First-principles data

## RuTaSi (Ima2), (001)-plane biaxial strain: +2%
r2SCAN meta-GGA results
distance from tantalum to the furthest atom in its first coordination sphere: 2.946 Å
perpendicular strain ε_⊥ along the (001) normal: -1.828 %

## TaCrO₄ (Cmmm), (001)-plane biaxial strain: -2%
DFT (PBE) results
distance from tantalum to the furthest atom in its first coordination sphere: 2.011 Å
perpendicular strain ε_⊥ along the (001) normal: 1.280 %

## Mo₄W₄Nb₃Ta (Cm), ε_[100] = -3%, uniaxial
DFT (PBE) results
distance from tantalum to the furthest atom in its first coordination sphere: 2.847 Å
avg. transverse strain ε_T: 0.999 %

## NbVTaCN₂ (Amm2), (010)-plane biaxial strain: +1.5%
r2SCAN meta-GGA results
distance from tantalum to the furthest atom in its first coordination sphere: 2.192 Å
perpendicular strain ε_⊥ along the (010) normal: -0.959 %

## MoWTaTi (Cmm2), (010)-plane biaxial strain: +0.8%
DFT-LDA results
distance from tantalum to the furthest atom in its first coordination sphere: 2.774 Å
perpendicular strain ε_⊥ along the (010) normal: -0.855 %

## NbTaLu₂O₈ (Immm)
r2SCAN meta-GGA results
distance from tantalum to the furthest atom in its first coordination sphere: 2.037 Å

## NbTaLi₈K₂O₁₀ (P1), (010)-plane biaxial strain: -0.8%
DFT-LDA results
distance from tantalum to the furthest atom in its first coordination sphere: 2.264 Å
perpendicular strain ε_⊥ along the (010) normal: 0.532 %

## TaTi₃Si₄ (Pmmm)
DFT (PBEsol) results
distance from tantalum to the furthest atom in its first coordination sphere: 2.871 Å

## Y3TaO7 (C2221), +1% uniaxial strain along [010]
DFT (PBEsol) results
distance from tantalum to the furthest atom in its first coordination sphere: 2.025 Å
avg. transverse strain ε_T: -0.261 %

## Ta₂LiAgS₆ (Cmmm), at p = 1.5 GPa
r2SCAN meta-GGA results
distance from tantalum to the furthest atom in its first coordination sphere: 2.429 Å
relative change in volume ΔV/V_0: -1.755 %

## Ta2WMoS8 (Pmm2)
PBE+D3(BJ) results
distance from tantalum to the furthest atom in its first coordination sphere: 2.463 Å

## NbTa₂C₃ (C2/m), ε_[001] = +1.6%, uniaxial
DFT (PBE) results
distance from tantalum to the furthest atom in its first coordination sphere: 2.257 Å
avg. transverse strain ε_T: -0.374 %